Computed values

Q: What does DFT (PBEsol) give for inverse perovskite Ce3InN?
A: The density is 8.023 g/cm^3, the avg. NN distance rNN is 2.623 Å, the length of lattice vector a is 4.844 Å and the average nearest-neighbor distance at the 12-coordinate In site is 3.425 Å.
Experiment gives it a = 5.042 Å (cubic antiperovskite).

Q: What does HSE06 hybrid DFT give for AuC2Rb (space group P42/mmc)?
A: The density is 4.531 g/cm^3, the avg. NN distance rNN is 1.957 Å, the length of lattice vector a is 5.177 Å and the average bond length from Au to its 2 closest atoms is 1.971 Å.

Task: estimate the r2SCAN meta-GGA result for CN3V2W2 (space group Cmmm).
Answer: density 11.37 g/cm^3, avg. NN distance rNN 2.083 Å, length of lattice vector a 6.010 Å, unit-cell edge length b 8.434 Å, c 3.018 Å and average nearest-neighbor distance at the 6-coordinate W site 2.123 Å

Task: estimate the r2SCAN+rVV10 result for Sn2Te6Ti (space group R-3).
Answer: density 6.345 g/cm^3, avg. NN distance rNN 2.822 Å, length of lattice vector a 7.197 Å, c 18.39 Å and average nearest-neighbor distance at the 6-coordinate Sn site 2.978 Å

Q: What does r2SCAN meta-GGA give for AlC2MoTi2 (space group P3m1)?
A: The density is 5.391 g/cm^3, the avg. NN distance rNN is 2.218 Å, the length of lattice vector a is 3.055 Å, the c is 18.50 Å and the average Mo-site bond length (first coordination sphere) is 2.165 Å.

Q: What does r2SCAN meta-GGA give for Co3PdGeSi3 (space group R3)?
A: The density is 7.777 g/cm^3, the avg. NN distance rNN is 2.339 Å, the length of lattice vector a is 6.377 Å, the c is 8.004 Å and the average nearest-neighbor distance at the 13-coordinate Pd site is 2.622 Å.

Q: What does HSE06 hybrid DFT give for B1 NY ((001) plane strained biaxially by +1%)?
A: The density is 5.791 g/cm^3, the avg. NN distance rNN is 2.428 Å, the smallest first-neighbour distance of yttrium is 2.428 Å, the distance from yttrium to the furthest atom in its first coordination sphere is 2.465 Å and the εzz (z normal to the (001) plane) is -0.527 %.
In the lab, unstrained NY (cubic, Fm-3m) shows a density of 5.9 g/cm³ (theoretical density).

Task: estimate the r2SCAN meta-GGA result for AlBi2FO4 (space group C2/m).
Answer: density 7.483 g/cm^3, avg. NN distance rNN 2.073 Å, length of lattice vector a 9.662 Å, unit-cell edge length b 3.202 Å, conventional unit cell angle β 120.4 deg and average nearest-neighbor distance at the 6-coordinate Al site 1.979 Å

Task: estimate the r2SCAN meta-GGA result for MgZn2SSe2 (space group Immm).
Answer: density 5.174 g/cm^3, avg. NN distance rNN 2.603 Å, length of lattice vector a 3.754 Å, unit-cell edge length b 5.240 Å, c 11.26 Å and average nearest-neighbor distance at the 6-coordinate Zn site 2.630 Å

Task: estimate the r2SCAN meta-GGA result for BiLa2 (space group I4/mmm).
Answer: density 7.836 g/cm^3, avg. NN distance rNN 3.374 Å, length of lattice vector a 4.708 Å, c 18.62 Å and average La-site bond length (first coordination sphere) 3.665 Å

Q: What does r2SCAN meta-GGA give for MgCu2ZrTe4 (space group I-42m)?
A: The density is 5.196 g/cm^3, the avg. NN distance rNN is 2.653 Å, the length of lattice vector a is 6.236 Å, the c is 12.38 Å and the average nearest-neighbor distance at the 4-coordinate Zr site is 2.769 Å.

Q: What does DFT (PBEsol) give for BaHfLa2O6 (space group R3)?
A: The density is 6.932 g/cm^3, the avg. NN distance rNN is 2.203 Å, the length of lattice vector a is 6.063 Å, the c is 15.56 Å and the average nearest-neighbor distance at the 6-coordinate Ba site is 2.695 Å.

Q: What does r2SCAN meta-GGA give for MgP4Si2Zn (space group I-4)?
A: The density is 2.813 g/cm^3, the avg. NN distance rNN is 2.302 Å, the length of lattice vector a is 5.526 Å, the c is 10.43 Å and the average nearest-neighbor distance at the 4-coordinate Mg site is 2.498 Å.

Q: What does r2SCAN meta-GGA give for Ge2LaTiZn (space group I-4m2)?
A: The density is 6.513 g/cm^3, the avg. NN distance rNN is 2.717 Å, the length of lattice vector a is 4.151 Å, the c is 11.76 Å and the average nearest-neighbor distance at the 8-coordinate Zn site is 2.759 Å.

Q: What does r2SCAN meta-GGA give for V10CoNi (space group C2/m)?
A: The density is 6.869 g/cm^3, the avg. NN distance rNN is 2.503 Å, the length of lattice vector a is 5.948 Å, the unit-cell edge length b is 8.310 Å, the c is 6.313 Å and the conventional unit cell angle β is 103.7 deg.

Task: estimate the r2SCAN meta-GGA result for Nb4AgPd (space group Cmmm).
Answer: density 9.455 g/cm^3, avg. NN distance rNN 2.788 Å, average bond length from Pd to its 12 closest atoms 2.921 Å and average bond length from Ag to its 12 closest atoms 2.923 Å

Q: What does r2SCAN meta-GGA give for CdHfF6 (space group Fm-3m)?
A: The density is 4.477 g/cm^3, the avg. NN distance rNN is 2.027 Å, the length of lattice vector a is 8.438 Å and the average nearest-neighbor distance at the 6-coordinate Hf site is 2.000 Å.

Q: What does r2SCAN meta-GGA give for Cu2SeSnTe2 (space group Cmc21)?
A: The density is 5.969 g/cm^3, the avg. NN distance rNN is 2.511 Å, the length of lattice vector a is 12.72 Å, the unit-cell edge length b is 7.266 Å, the c is 6.981 Å and the average nearest-neighbor distance at the 4-coordinate Sn site is 2.727 Å.

Task: estimate the r2SCAN meta-GGA result for AgGaPtZn (space group P4mm).
Answer: density 11.46 g/cm^3, avg. NN distance rNN 2.728 Å, length of lattice vector a 2.869 Å, c 7.711 Å and average nearest-neighbor distance at the 12-coordinate Ga site 2.862 Å

Task: estimate the HSE06 hybrid DFT result for BrCsO6Pd (space group P312).
Answer: density 4.704 g/cm^3, avg. NN distance rNN 1.942 Å, length of lattice vector a 4.973 Å, c 6.844 Å and average nearest-neighbor distance at the 6-coordinate Br site 1.782 Å

Q: What does r2SCAN meta-GGA give for Mo4Nb3Ta2 (space group P-3m1)?
A: The density is 11.26 g/cm^3, the avg. NN distance rNN is 2.743 Å, the length of lattice vector a is 4.555 Å, the c is 8.407 Å and the average nearest-neighbor distance at the 14-coordinate Ta site is 2.977 Å.

Task: estimate the DFT (PBEsol) result for TaPdSi (space group Pnma).
Answer: density 11.84 g/cm^3, avg. NN distance rNN 2.484 Å, length of lattice vector a 6.398 Å, unit-cell edge length b 3.730 Å, c 7.418 Å and average nearest-neighbor distance at the 15-coordinate Ta site 2.952 Å

Task: estimate the r2SCAN meta-GGA result for Al3As6GaIn3Sb (space group Cm).
Answer: density 4.885 g/cm^3, avg. NN distance rNN 2.513 Å, length of lattice vector a 18.27 Å, unit-cell edge length b 4.184 Å, c 10.22 Å and conventional unit cell angle β 111.9 deg

Task: estimate the DFT (PBEsol) result for Mn2P (space group P4/nmm) (remark: not the ground state).
Answer: density 6.863 g/cm^3, avg. NN distance rNN 2.267 Å, length of lattice vector a 3.380 Å, c 5.964 Å and average nearest-neighbor distance at the 9-coordinate P site 2.367 Å
When Mn2P (Fe2P type, P-62m) is measured, the density is 6.32 g/cm³.

Q: What does r2SCAN meta-GGA give for BC8 Si ((110) plane strained biaxially by +1.5%)?
A: The density is 2.486 g/cm^3, the avg. NN distance rNN is 2.323 Å, the smallest first-neighbour distance of silicon is 2.321 Å, the distance from silicon to the furthest atom in its first coordination sphere is 2.422 Å and the εzz (z normal to the (110) plane) is -0.619 %.
When Si (Si-III (gamma), cubic, Ia-3) is measured, the density is 2.559 g/cm³ (metastable, after pressure release).

Q: What does r2SCAN meta-GGA give for Mg2SnTe3 (space group P-3m1)?
A: The density is 5.341 g/cm^3, the avg. NN distance rNN is 3.023 Å, the length of lattice vector a is 4.313 Å, the c is 10.62 Å and the average nearest-neighbor distance at the 6-coordinate Mg site is 3.001 Å.

Task: estimate the r2SCAN meta-GGA result for Be4CdZn3S8 (space group P3m1).
Answer: density 3.546 g/cm^3, avg. NN distance rNN 2.187 Å, length of lattice vector a 3.648 Å, c 24.43 Å and average nearest-neighbor distance at the 4-coordinate S site 2.259 Å

Task: estimate the r2SCAN meta-GGA result for W2CuNi (space group P4/mmm).
Answer: density 15.19 g/cm^3, avg. NN distance rNN 2.663 Å, length of lattice vector a 3.766 Å, c 3.776 Å and average nearest-neighbor distance at the 12-coordinate Cu site 2.666 Å

Task: estimate the r2SCAN meta-GGA result for Sc3ZrTi2Co6 (space group Cmmm) (remark: doubtful).
Answer: density 6.243 g/cm^3, avg. NN distance rNN 2.615 Å, length of lattice vector a 4.370 Å, unit-cell edge length b 13.12 Å, c 6.265 Å and average bond length from Ti to its 8 closest atoms 2.614 Å

Task: estimate the r2SCAN meta-GGA result for Au4BiCa4Sb3 (space group P-43m).
Answer: density 8.037 g/cm^3, avg. NN distance rNN 2.929 Å, length of lattice vector a 6.801 Å and average nearest-neighbor distance at the 4-coordinate Ca site 2.945 Å

Task: estimate the r2SCAN meta-GGA result for BiScO3 (space group R3c).
Answer: density 7.260 g/cm^3, avg. NN distance rNN 2.106 Å, length of lattice vector a 5.759 Å, c 14.42 Å and average bond length from Sc to its 6 closest atoms 2.129 Å

Task: estimate the r2SCAN meta-GGA result for SrCaPtAl (space group R3m).
Answer: density 4.582 g/cm^3, avg. NN distance rNN 2.860 Å, length of lattice vector a 4.302 Å, c 23.73 Å and average nearest-neighbor distance at the 6-coordinate Sr site 3.322 Å